Calculations on the reaction O-H* + SiMe3(OEt) → O-SiMe3* + EtOH (first ligand exchange) on α-cristobalite SiO2(101) surface with a single-silanol density of 4.9 nm⁻² (1.63 nm² simulation cell) with RPBE//r2SCAN+rVV10 (remark: r2SCAN+rVV10 missed its lab check on barriers) yield an activation energy from the adsorbed state of 1.54 eV, an apparent activation energy (TS relative to the separated reactants) of 1.58 eV, a backward barrier from the adsorbed products of 1.81 eV and an overall barrier height, largest energy difference between any state and a later, higher one, counting desorption of 1.58 eV. With r2SCAN+rVV10, we obtain for the reaction BH3(g) → BH2* + H* (dissociative adsorption; BH2 goes to the Sn atom and H to the Ge atom) at the two atoms of one dimer (bare Ge and bare Sn) on unpassivated, adsorbate-free Ge(001) surface, 2×1 (2.56 nm² simulation cell) (remark: this method missed its lab check on barriers; the adsorbed state is at another site) an activation energy from the adsorbed state of 0.50 eV. Calculations on the etch step (*Si)GeH3 + HCl(g) → *SiH + GeH3Cl(g) (HCl breaking the last Ge-Si back bond) on Si(111) whose top-layer Si atoms each carry one H (in-plane supercell area: 1.15 nm2) with r2SCAN+rVV10 (remark: this method missed its lab check on barriers) yield an activation energy from the adsorbed state of 1.60 eV, an energy of the transition state relative to the isolated reactants of 1.46 eV, a backward barrier from the adsorbed product state of 1.81 eV and a maximum energy climb along the path through desorption, from any state to a later one of 1.60 eV. With HSE06-D3(BJ)//r2SCAN+rVV10 with a ωB97M-V cluster correction, we obtain for the etch step (*Ge)2(*GeH)GeF + HCl(g) → (*Ge)(*GeH)GeClF + *GeH (HCl breaking the Ge-Ge back bond) on Ge(100)-(2×1), with one H on each dimer atom (1.28 nm² cell) (remark: r2SCAN+rVV10 missed its lab check on barriers) an activation energy from the adsorbed state of 1.76 eV, an E(TS) − E(separated reactants) of 1.35 eV, a ΔE‡_rev of 1.45 eV and an overall activation energy (maximum energy increase from any state to any subsequent state) of 1.76 eV. With r2SCAN on r2SCAN+rVV10 geometries, we obtain for the reaction Si-O + HBr → Si-Br + H-O of one molecule with one Si-O bond in Si22C22O33H66 model of organosilicate glass (SiCOH) with a methyl-to-silicon ratio of 1 (for the bond that gave the lowest TS in the search) (remark: barely checked against measurements; the glass is a bond-switching model; probably about 0.2 eV too low, to judge by coupled cluster on molecules) a barrier to reaction from the molecule's energetically most favourable state beside the bond of 1.27 eV. With HSE06-D3(BJ)//r2SCAN+rVV10 with a CCSD(T) cluster correction, we obtain for the reaction GeH3SiH3(g) + H* → SiH3* + GeH4(g) (exchange with a surface group; the two bonds swap partners) at a surface Ge atom next to Ge on H-covered Si(001)-2×1 (2.36 nm² cell) (remark: not checked against measurements) an activation energy from the adsorbed state of 2.57 eV, a ΔE‡ relative to separated reactants of 2.09 eV, a backward activation energy from the adsorbed product complex of 2.69 eV and a largest energy rise from any state to any later state along the reaction coordinate, including product desorption of 2.57 eV. Calculations on the reaction C6H5FN* + H* → FC6H4NH2 at a full inhibitor layer of FC6H4NH2 (bound by FC6H4NH2 + OH* → C6H5NF* + H2O; 3.6 per nm²) on amorphous Al2O3 with 7.2 OH per nm² (1.11 nm² cell) with HSE06-D3(BJ)//r2SCAN+rVV10 (remark: r2SCAN+rVV10 missed its lab check on layers' densities and losses; one patch of a glass that a learned potential made; the slab has a lower form) yield an activation energy of 0.88 eV, a reaction energy excluding product desorption of 0.17 eV, a ΔE_rxn (separated products) of 1.41 eV and an energy cost of desorbing the volatile by-product of 1.24 eV. Calculations on the reaction P=O + HF → P(F)-OH of one molecule with one P=O bond in phosphosilicate glass with one P to eight Si (modelled as Si32P4O74) (at the bond with the lowest transition state found) with r2SCAN on r2SCAN+rVV10 geometries (remark: barely checked against measurements; the glass is a bond-switching model; probably about 0.2 eV too low, to judge by coupled cluster on molecules) yield a barrier to reaction from the molecule's energetically most favourable state beside the bond of 0.63 eV. With RPBE//r2SCAN+rVV10, we obtain for the etch step HCl(g) → Cl (on 1 Ir) + H (on 1 Ir) (HCl breaking its H-Cl bond) on clean Ir(111) surface (in-plane supercell area: 1.02 nm2) (remark: not checked against measurements) an activation energy from the adsorbed state of 0.07 eV, an energy of the transition state relative to the isolated reactants of 0.34 eV, a backward reaction barrier of 0.76 eV and an overall energy barrier (largest energy rise from any state to any later state) of 0.34 eV. With RPBE//r2SCAN+rVV10, we obtain for the reaction Cu(hfac)2 → Cu(hfac)* + hfac* (Cu(hfac)2 = bis(hexafluoroacetylacetonato)copper) on clean Cu(111) surface (1.48 nm² periodic slab model) (remark: r2SCAN+rVV10 missed its lab check on barriers; a lower, reacted state exists; the adsorbed molecule has a nearly broken bond) an activation barrier from the adsorbed state of -0.03 eV. With RPBE//r2SCAN+rVV10, we obtain for the reaction SiH2(NEt2)2 → SiH2(NEt2)* + NEt2* (SiH2(NEt2)2 = bis(diethylamino)silane) on clean W(110) surface (1.13 nm² periodic slab model) (remark: r2SCAN+rVV10 missed its lab check on barriers; crowded by its periodic images) an activation barrier from the adsorbed state of 0.35 eV and an apparent barrier (transition state vs. separated reactants) of -1.02 eV. With HSE06-D3(BJ)//r2SCAN+rVV10, we obtain for the reaction PCl3 → PCl2* + Cl* on amorphous HfO2 with 6.7 OH per nm² (1.19 nm² cell) (remark: r2SCAN+rVV10 missed its lab check on barriers; an unconfirmed saddle; one patch of a glass that a learned potential made; other bonds change too) an activation barrier from the adsorbed state of 0.41 eV and an apparent barrier (transition state vs. separated reactants) of -0.55 eV. With r2SCAN+rVV10, we obtain for the reaction PhCOOH → C7H5O2* + H* (by O-H scission, opening one of the surface's Si-N bonds; PhCOOH = benzoic acid) on amorphous Si3N4 with 4.3 NH2 and 4.3 NH per nm² (1.16 nm² cell) (remark: this method missed its lab check on barriers; its edge-sharing tetrahedra may be unusually reactive; one patch of a glass that a learned potential made; the saddle covers only part of the step; the slab has a lower form) an activation barrier from the adsorbed state of 0.46 eV and an apparent barrier (transition state vs. separated reactants) of -0.72 eV. Calculations on the reaction [C4H9S]* + MoCl5 → Cl* + [C4H9S]MoCl4 at a full inhibitor layer of butanethiol (bound by BuSH + OH* → C4H9S* + H2O; 5.6 per nm²) on model native oxide of Cu: Cu2O(100), bridging OH coverage 5.6 per nm² (1.43 nm² periodic slab model) with r2SCAN+rVV10 (remark: not checked against measurements; a higher saddle may lie on the way; a surface atom is drawn up, over an unknown barrier; from a constrained structure, not a true saddle; includes a rearrangement of the surface; the adsorbed precursor is ionized, so this holds only at about one per cell; the top may be a constrained point on the way into the layer) yield an activation barrier from the adsorbed state of 2.39 eV. With rev-vdW-DF2//r2SCAN+rVV10, we obtain for the reaction Ru(EtCp)2 → C14H17Ru* + H* (by C-H scission; Ru(EtCp)2 = bis(ethylcyclopentadienyl)ruthenium) on bare Co(0001) (0.84 nm² cell) (remark: r2SCAN+rVV10 missed its lab check on barriers; a lower, reacted state exists; crowded by its periodic images; the saddle may be that of another motion) an activation barrier from the adsorbed state of 0.64 eV. Calculations on the reaction aniline → C6H6N* + H* (by C-H scission, with the H going to the surface's O) on (110) face of molybdenum with a half monolayer of atomic oxygen adsorbed in threefold hollow positions (2×1 periodicity) (1.12 nm² periodic slab model) with RPBE//r2SCAN+rVV10 (remark: r2SCAN+rVV10 missed its lab check on barriers) yield an activation barrier from the adsorbed state of 1.36 eV and an apparent barrier (transition state vs. separated reactants) of 1.44 eV.